We ran HSE06+SOC on tetragonal lead disulfide (#140) and found that its intrinsic carrier concentration at 300 K is 3e+16 per cm³, its intrinsic carrier concentration at 600 K is 9.9e+17 per cm³ and its intrinsic carrier concentration at 900 K is 4.2e+18 per cm³.
We ran r2SCAN on NiAs-type magnesium selenide and found that its largest phonon frequency in the Brillouin zone is 374 cm^-1, its phonon band centre is 174 cm^-1, its Debye temp. (from avg. phonon frequency) is 334 K, its maximum phonon gap width Δω_max is 0 cm^-1, its zero-point energy is 32.4 meV/atom and its c_V(298 K) is 0.453 J/(g K).
We ran r2SCAN and HSE06 on double perovskite OsNd2LiO6 and found that its static ε_r is 18.
We ran r2SCAN on gahnite (zinc aluminate) and found that its temperature derivative of the energy gap at 300 K is -0.52 meV/K, its zero-point renormalization of the band gap is -576 meV, its band-gap renormalisation ΔE_g at T = 300 K is -644 meV, its temperature-induced bandgap shift from 0 K to 300 K is -68 meV and its Tr(ε_∞)/3 is 3.20.
When holes in spinel ZnGa2O4 (Fd-3m) is calculated with HSE06+SOC, the thermoelectric power (TEP) at 600 K with doping of 1e+18 per cubic centimetre is 851 uV/K, the thermoelectric power (TEP) at 600 K with doping of 1e+19 per cubic centimetre is 653 uV/K, the thermoelectric power (TEP) at 600 K with doping of 1e+20 per cubic centimetre is 455 uV/K and the thermoelectric power (TEP) at 600 K with doping of 1e+21 per cubic centimetre is 257 uV/K.
We ran r2SCAN on monoclinic GeSi2O6 (#15) and found that its average on-site force constant of Ge is 640 N/m, its average on-site force constant of Si is 772 N/m and its average on-site force constant of O is 383 N/m.
We ran r2SCAN on trigonal Ce2CN4 (#164) (absolute temperature 300 K) and found that its ω at 50% κ_ph accumulation (100 nm grains) is 99 cm^-1 and its ω at 90% κ_ph accumulation (100 nm grains) is 174 cm^-1.
We ran HSE06+SOC on tetragonal CaBaSi (#129) and found that its intrinsic Seebeck coefficient at 300 K with DOS scattering is -748 uV/K, its intrinsic Seebeck coefficient at 600 K with DOS scattering is -384 uV/K and its intrinsic Seebeck coefficient at 900 K with DOS scattering is -256 uV/K.
We ran r2SCAN on monoclinic VNaCs2O4 (#11) and found that its NN V–O separation is 1.71 Å, its NN Na–O separation is 2.32 Å and its NN Cs–O separation is 3.04 Å.
Measurements on CaZn2Si2O7(H2O) (junitoite, Ama2) find a density of 3.516 g/cm³ (single crystal, calculated from X-ray cell). When orthorhombic CaZn2Si2O7·H2O (#41) is calculated with r2SCAN, the distance to the convex hull is 2 meV/atom, the E_coh per atom is 5.14 eV atom⁻¹ and the density ρ is 3.53 g cm⁻³.
We ran r2SCAN and r2SCAN+rVV10 on CuAlBr4 (P-42c) and found that its high-frequency dielectric constant ε_∞ is 3.51, its ionic contribution to the dielectric constant is 1.42, its refr. index is 1.87, its refractive index anisotropy (Δn) is 0.045, its reflectance in the transparent region below the gap is 0.092 and its clamped-ion polarisability is 18.1 Å³ per formula unit.
When Ga2SnGeS6 (Fdd2) is calculated with r2SCAN+rVV10 (remark: without LO-TO splitting), the highest optical phonon frequency at Γ is 422 cm^-1.
When conduction electrons in monoclinic USrBa2O6 (#14) is calculated with HSE06+SOC (remark: The electrons are so heavy that they may hop rather than move in bands, which the calculation assumes), the thermoelectric power (TEP) at 600 K with doping of 1e+18 per cubic centimetre is -802 uV/K, the thermoelectric power (TEP) at 600 K with doping of 1e+19 per cubic centimetre is -604 uV/K, the thermoelectric power (TEP) at 600 K with doping of 1e+20 per cubic centimetre is -405 uV/K and the thermoelectric power (TEP) at 600 K with doping of 1e+21 per cubic centimetre is -200 uV/K.
We ran r2SCAN on orthorhombic ZnMgS2 (#33) (absolute temperature 300 K) and found that its lattice contribution to the thermal conductivity parallel to a is 12 W/(m·K), its κ_ph ∥ b is 13 W/(m·K) and its LTC along the c-axis is 14 W/(m·K).
We ran r2SCAN on monoclinic lithium indium pyrophosphate (#4) and found that its maximum Pockels coefficient r_max is 0.54 pm/V, its max. electro-optic FOM (n³r) is 2.27 pm/V and its max. EO figure of merit n³r/ε_r (ε_r parallel to the field) is 0.36 pm/V.
When brownmillerite-type dicalcium ferrite is calculated with r2SCAN+U, the pressure dependence ∂ν_i/∂P of the highest-frequency vibration is 5.8 cm-1/GPa, the −∂ln ν/∂ln V for the topmost phonon mode is 1.09, the smallest Gruneisen parameter of phonon modes at 50 cm-1 and above is -0.4 and the bulk modulus B is 138 GPa.